Al2MnWO8(010) slab (Cmmm), d_slab = 9.7 Å
functional: HISS
computed band gap E$_g$: 2.55 eV

intermetallic Mg$_6$IrPd$_2$ (No. 164), $\mathrm{v_{Mg}}^{0}$ defect (next to 1 Ir, 3 Mg and 3 Pd), relative to the pure elements, supercell of 36 atoms
functional: MS0
remark: doubtful: it includes the strain energy of another functional's geometry
defect formation energy: 0.59 eV

InGaSb2 (Pmn21), Hg substituting for In (site 2 of 2), 1 in 8
functional: DFT-PBEsol
computed electronic gap between occupied and empty levels: 0.000 eV

ScSeCl, $\mathrm{Cl_{Se}}^{0}$ defect in a sheet, relative to the pure elements, supercell of 36 atoms
functional: DFT (LDA)
remark: doubtful: it includes the strain energy of another functional's geometry
defect formation energy: -0.59 eV

palladium bismuth oxide Pd$_2$BiO$_4$ (No. 2), $\mathrm{In_{Bi}}$ defect, 1-in-4 replacement
functional: DFT-PBEsol
substitution energy: -0.01 eV

PdPtIn2 (P4/mmm)
functional: SevenNet-l3i5 (machine-learned potential)
volume: 18.2 Å3/atom

L12 InAg$_3$(311) slab, film thickness 5.0 Å
functional: PET-OMat-S (machine-learned potential)
surface energy σ: 0.68 J m⁻²

BiAc$_2$Li$_4$Rb$_2$Sb$_3$ (No. 8)
functional: DFT-PBEsol
harmonic mean of the directional hole effective masses: 0.253 m_0
G$_{Hill}$: 19.11 GPa
aggregate Young's modulus Y (VRH): 45.51 GPa
Γ-point frequency of the computational cell's topmost phonon branch: 350.5 cm-1
mixing energy relative to RbLi$_2$AcBi$_2$ and RbLi$_2$AcSb$_2$ in the P$\bar{3}$m1 structure: 0.713 meV per atom
Poisson's ratio from the Hill-averaged bulk and shear moduli: 0.191

KSrSb (P63/mmc)
functional: rev-vdW-DF2
harmonic mean of the directional hole effective masses: 0.137 m_0

RhCo$_3$Te$_4$Br$_4$ (No. 160)
functional: rVV10
ΔE$_f$: -0.40 eV per atom

LaIrZn (P-6m2), (11-20) surface, 10.8 Å film
functional: hybrid DFT (HSE06)
average DOS within approximately ±0.2 eV of the Fermi level: 0.384 states/eV per atom

niobium tetratelluride (NbTe$_4$) (No. 124), (100) facet, film thickness 13.0 Å
functional: DFT (r2SCAN)
surface energy σ: 0.15 J m⁻²